Compound	Symmetry	Functional	V (MLIP-relaxed) [Å³/atom]	Formation energy E_f from a purely MLIP-based relaxation [eV/atom]	MLIP E_hull (MLIP-relaxed structure) [meV/atom]
CsAg4Te2	R-3m, No. 166	the learned potential PET-MAD, at its own relaxed structure and not DFT's	34.17	-0.286	140
potassium tetrafluoromanganate(III)	C2/c, No. 15	a learned potential, which relaxed it where DFT didn't	14.96	-2.885	49
Na2NiO3	P-1, No. 2	the learned potential PET-OMATPES, at its own relaxed structure and not DFT's	11.62	-1.277	110
BaSrF4	Pmc21	a learned potential, which relaxed it where DFT didn't	16.04	-4.191	41
CaY2P2	Immm, No. 71	the learned potential PET-MAD, at its own relaxed structure and not DFT's	28.25	-1.375	137
LiH4PO5	P1, No. 1	a learned potential, which relaxed it where DFT didn't	8.96	-1.769	41
MgTiRh6B	F-43m, No. 216	the learned potential PET-MAD, at its own relaxed structure and not DFT's	13.50	-0.581	2
SnWO3	P-1, No. 2	a learned potential, which relaxed it where DFT didn't	15.74	-1.638	206
Eu2S3O12	R32, No. 155	the learned potential PET-OMATPES, at its own relaxed structure and not DFT's	18.16	-2.074	36
LiSc2NiSi2	P-62m, No. 189	the learned potential PET-OMATPES, at its own relaxed structure and not DFT's	15.92	-0.717	37
RbZnSb2	P4/nmm, No. 129	the learned potential PET-MAD, at its own relaxed structure and not DFT's	32.48	-0.326	70
La5Sb3As	P63/mcm	the learned potential PET-MAD, at its own relaxed structure and not DFT's	31.66	-1.389	70
CaOsO2N	Pna21, No. 33	a learned potential, which relaxed it where DFT didn't	11.37	-1.436	242
Sc2Pt6Al7	R-3, No. 148	a learned potential, which relaxed it where DFT didn't	16.76	-1.023	71
NaCaV2O6	C2/m, No. 12	the learned potential PET-OMATPES, at its own relaxed structure and not DFT's	13.41	-2.705	39
Lu3Hf2Ir3	P63/mcm, No. 193	a learned potential, which relaxed it where DFT didn't	20.17	-0.825	51